| formula | space group | case | theory | remark | result |
|---|---|---|---|---|---|
| SiC | P6_3mc | vanadium on the silicon sublattice at a threading edge dislocation with b = 1/3⟨11-20⟩, 4H polytype, Burgers vector 1/3⟨11-20⟩, line along [0001], glide plane (1-100), lowest core structure found, one defect per 10.1 Å of line | HSE06 on r²SCAN geometries | the same calculation in r2SCAN missed its lab check in Si; may not be converged with the cell's size; a better reconstructed core would probably bind less | defect–dislocation binding energy at midgap EF, q = -1 at the core and q = 0 in the bulk, positive for attraction 2.44 eV; defect–dislocation interaction energy at defect charge q = +1, with attraction counted as positive 2.31 eV; defect–dislocation interaction energy at defect charge q = 0, with attraction counted as positive 2.30 eV; defect–dislocation interaction energy at defect charge q = -1, with attraction counted as positive 2.82 eV |
| Si | Fd-3m | substitutional N on the Si site at the 90° Shockley partial dislocation, Burgers vector 1/6⟨112⟩, line along ⟨110⟩, glide plane (111), core structure: glide set, with the single-period reconstruction, one defect per 15.4 Å of line | HSE06 on r²SCAN geometries | the same calculation in r2SCAN missed its lab check; the clean core has a lower form, which was corrected for | defect–dislocation interaction energy at defect charge q = 0, with attraction counted as positive 1.33 eV; defect–dislocation interaction energy at defect charge q = +1, with attraction counted as positive 1.32 eV; defect–dislocation interaction energy at defect charge q = -1, with attraction counted as positive 1.64 eV |
| GaN | P6_3mc | substitutional Y on the Ga site at a perfect basal ⟨a⟩ screw dislocation, Burgers vector 1/3⟨11-20⟩, line along ⟨11-20⟩, core structure: shuffle set, in the middle of a six-membered ring, one defect per 12.7 Å of line | DFT (r2SCAN) | this method missed its lab check in Si | defect–dislocation interaction energy at defect charge q = 0, with attraction counted as positive 1.73 eV |
| GaP | F-43m | substitutional C on the P site at the Ga core of the Lomer edge dislocation, Burgers vector 1/2⟨110⟩, line along ⟨110⟩, glide plane (001), core structure: 5/7 ring, one defect per 15.4 Å of line | DFT (r2SCAN) | this method missed its lab check in Si; includes the potential of a charged line, which depends on the cell; the crystal between the cell's cores is strongly sheared | defect–dislocation binding energy at EF = EV + 0.34 eV, positive for attraction 0.65 eV; defect–dislocation binding energy at EF = EV + 1.14 eV, positive for attraction 0.23 eV |
| InP | F-43m | In on P's site at the P core of the 30° Shockley partial, Burgers vector 1/6⟨112⟩, line along ⟨110⟩, glide plane (111), core structure: glide set, with its core atoms paired along the line, one defect per 16.7 Å of line | HSE06 on r²SCAN geometries | the same calculation in r2SCAN missed its lab check in Si | defect–dislocation binding energy at EF = EV + 0.55 eV, positive for attraction 1.38 eV; defect–dislocation binding energy at EF = EV + 1.29 eV, positive for attraction 1.49 eV |
| GaAs | F-43m | Cd on Ga's site at the As core of the 90° Shockley partial, Burgers vector 1/6⟨112⟩, line along ⟨110⟩, glide plane (111), core structure: glide set, with the double-period reconstruction, one defect per 16.0 Å of line | HSE06 on r²SCAN geometries | the same calculation in r2SCAN missed its lab check in Si; includes the potential of a charged line, which depends on the cell | defect–dislocation interaction energy at defect charge q = -1, with attraction counted as positive 0.74 eV |
| Ge | Fd-3m | 30° Shockley partial dislocation with an Ni interstitial, Burgers vector 1/6⟨112⟩, line along ⟨110⟩, glide plane (111), core structure: glide set, with its core atoms paired along the line, one defect per 16.1 Å of line | dielectric-dependent r²SCAN hybrid on r²SCAN geometries | the same calculation in r2SCAN missed its lab check in Si; an electronic state is unsure | defect–dislocation interaction energy at defect charge q = 0, with attraction counted as positive 0.57 eV |